DFT results

* β-Si3N4(0001) slab with 6.0 F and 6.0 NH per nm² on its surface, reacted AlEt3 (split into C4H10AlF (with F from the slab, on F) and C2H5 (on Si)), surface concentration Γ = 0.67 nm⁻²: r2SCAN on r2SCAN+rVV10 geometries (remark: other products may be lower) ΔE_vac relative to the adsorbate-free surface 0.02 eV